Calculated properties

With r2SCAN+rVV10 shifted to the HSE06 gap, we obtain for monoclinic Tl3TbBi2Te6 (C2/m) a static refractive index n(0) of 4.00, a high-frequency relative permittivity of 16.0, a n(589 nm) of 6.42, a long-wavelength refractive-index anisotropy of 0.035, an optical anisotropy Δn (589 nm) of 0.632 and a direct optical absorption onset E_onset at 1 μm⁻¹ of 1.44 eV.

With r2SCAN meta-GGA, we obtain for Ti2Nb6Pt (C2/m) a principal component of the electric field gradient at the titanium site of 2.06 ×10²¹ V/m², an EFG asymmetry parameter η at the Ti site of 0.34, an absolute value of the nuclear quadrupole coupling constant of titanium of 12.3 MHz and a highest zero-field quadrupole resonance frequency of the Ti nuclei of 2.61 MHz.

Calculations on monoclinic Ti4OTe9I4 (C2/c) with r2SCAN+rVV10 yield an electron effective mass in a direction tilted 5 degrees from the c axis of 1.1 mₑ, an electron mass in a direction 5° away from the perpendicular to the b–c plane of 5.0 mₑ and an electron effective mass along [010] of 10 mₑ.

With r2SCAN meta-GGA, we obtain for MnIn4SnS8 (R3m) a N(EF) of 0.077 per eV per atom.

With r2SCAN meta-GGA, we obtain for cubic ZrPdZnIn (F-43m) a position of the reflectivity dip of 400 nm and a reflectance at the dip minimum of 41 %.

With r2SCAN+rVV10, we obtain for orthorhombic Ba2Pd2Bi3 (Cmcm) a N(EF) of 0.37 per eV per atom.

Calculations on monoclinic MgAg3Ga (P21/c) with r2SCAN meta-GGA yield a formation energy from the elements of -0.08 eV atom⁻¹.

With HSE06 hybrid DFT, we obtain for LaRhPdSbAs (P4/nmm) a calculated band gap Eg of 0.00 eV.

Calculations on monoclinic C10H8F6N8O (Cc) with r2SCAN+rVV10 shifted to the HSE06 gap yield a direct optical absorption onset E_onset at 1 μm⁻¹ of 4.73 eV, a calculated E_onset − Eg of 0.68 eV, a direct optical absorption onset E_onset at 10 μm⁻¹ of 4.78 eV, an α_dir(589 nm) of 0.00 per μm and an ideal solar conversion efficiency of a 0.5 micron thick PV cell without phonon-assisted absorption of 0.0 %.

With HSE06 hybrid DFT, we obtain for monoclinic KCaBeF5 (C2/c) a calculated minimum direct band gap of 9.14 eV and a calculated E_gap with SO coupling of 9.10 eV.

With r2SCAN meta-GGA, we obtain for orthorhombic CrNi2Rh3 (Cmmm) a Cr-3d N(EF) per eV per Cr atom of 0.88, a Ni-3d N(EF) per eV per Ni atom of 1.04 and a Rh-4d N(EF) per eV per Rh atom of 0.80.

With r2SCAN meta-GGA, we obtain for cubic Pt7Au (Fm-3m) a nearest-neighbour Pt–Au distance of 2.80 angstrom and a shortest Pt–Pt distance of 2.80 angstrom.

Calculations on rhombohedral Ag2SnCl6 (R-3) with r2SCAN+rVV10 yield a nearest-neighbour Sn–Cl distance of 2.46 angstrom and a nearest-neighbour Ag–Cl distance of 2.64 angstrom.

With r2SCAN meta-GGA, we obtain for tetragonal Sr2Ir3PdSi4 (P-4m2) a modulus of rigidity of 36.2 GPa, a Young's modulus of 100 GPa, a Poisson's ratio ν of 0.38, a density of 9.05 g/cc, an incompressibility K of 138 GPa and a universal anisotropic index of 1.2.

Calculations on monoclinic K2PuS3 (C2/m) with r2SCAN+rVV10 yield an effective electron mass in the a direction of 5.4 mₑ and an electron effective mass along [010] of 20 mₑ.

With r2SCAN meta-GGA, we obtain for rhombohedral LaMg2Au4In (R-3m) a nearest-neighbour Mg–Au distance of 2.76 angstrom, a nearest-neighbour Au–In distance of 2.92 angstrom and a nearest-neighbour La–Au distance of 3.18 angstrom.

Calculations on rhombohedral CrPa2O7 (R-3m) with r2SCAN meta-GGA yield a magnetization of 0.19 T and a spin polarization ratio at the Fermi level of 100 %.

Calculations on orthorhombic Eu2NiRhIn4 (Amm2) with r2SCAN meta-GGA yield an unscreened plasma frequency of 3.52 eV, a Fermi velocity vF (rms) of 3.88 ×10⁵ m/s, a ρλ of 17.6 ×10⁻¹⁶ Ω m², a lowest plasma frequency ωp of 3.36 eV, a plasma frequency along the direction where it is highest of 3.82 eV and a figure of merit ρλ along the optimal transport axis of 13.9 ×10⁻¹⁶ Ω m².

Calculations on monoclinic Zr3NiGa3 (C2/m) with r2SCAN meta-GGA yield a calculated band gap Eg of 0.00 eV.

With r2SCAN meta-GGA, we obtain for tetragonal CaIrAuGa2 (P4/nmm) an interband ε2 at 3 eV of 6.9 and an interband ε2 at 5 eV of 5.9.

With r2SCAN meta-GGA, we obtain for Ni4ZnSi (C2/m) a principal component of the electric field gradient at the zinc site of -2.02 ×10²¹ V/m², an EFG asymmetry parameter η at the Zn site of 0.75, an absolute value of the nuclear quadrupole coupling constant of zinc of 5.97 MHz, a highest zero-field quadrupole resonance frequency of the Zn nuclei of 1.65 MHz, a principal component of the electric field gradient at the silicon site of -2.13 ×10²¹ V/m² and an EFG asymmetry parameter η at the Si site of 0.76.

With r2SCAN+U, we obtain for monoclinic SrCrF6 (C2/m) an electron effective mass mn* (density of states) of 6.7 mₑ, a CB effective density of states at 300 K of 4.4e+20 per cm³, a separation between the lowest conduction band and the next one of the same spin of 2.54 eV, an energy offset to the CBM of the other spin channel of 1.52 eV, a hole effective mass mp* of 5.4 mₑ and a density-of-states mass md* for holes of 3.6 mₑ.

With r2SCAN meta-GGA, we obtain for Ta5Mo2 (P-1) a Ta-5d N(EF) per eV per Ta atom of 0.91 and a Mo-4d N(EF) per eV per Mo atom of 0.59.

With r2SCAN meta-GGA, we obtain for Ba3SrSn12 (Pmm2) an atomic volume of 32.0 A^3/atom.